First-principles data

Task: estimate the r2SCAN ΔSCF on r2SCAN+rVV10 geometries result for a surface O atom (bonded to H and Si, and to Al of the adsorbate; donating an H bond to O; 0.1 Å above the adsorbate-free surface's top heavy atom) beside intact adsorbed AlMe3 on (0001) face of SiC (4H polytype) bearing one OH per uppermost Si atom (θ = 1.02 nm⁻²) (remark: its lab check passed, but had no case like this; an idealized termination).
Answer: core-level O 1s binding energy (from the vacuum level of the adsorbate-free surface, calibrated to one measured line) 537.34 eV